DFT results

* SrBe₂(BO₃)(PO₄) [Pc]: r²SCAN net magnetization 0.00 μ_B/atom
* LiZnPO4 [R3]: r²SCAN net magnetization 0.00 μ_B/atom
* Sn₅Ge₂As₂Te₁₀ [Cm]: r2SCAN+rVV10 net magnetization 0.00 μ_B/atom
* Mg₂MnWO₆ [Pc]: r2SCAN+U net magnetization 0.00 μ_B/atom
* LiHf2Ir5B2 [P4/mbm]: GGA-PBE net magnetization 0.00 μ_B/atom
* CaGd2N2 [P4/nmm]: r²SCAN net magnetization 2.89 μ_B/atom
* Li₂ClF [P4/mmm]: r²SCAN net magnetization 0.00 μ_B/atom
* LiV₂O₅ [Pmn2₁]: r2SCAN+U net magnetization 0.00 μ_B/atom
* W₄CoC₂P₂ [P4̄m2]: r²SCAN net magnetization 0.00 μ_B/atom
* CeHgF6 [Pmn21]: r²SCAN net magnetization 0.00 μ_B/atom
* lithium gadolinium tungstate [P2/c]: r2SCAN+U net magnetization 0.00 μ_B/atom
* K₆Ni₇F₂₁ [R3̄]: r2SCAN+U (remark: the magnetic order is undecided) net magnetization 0.26 μ_B/atom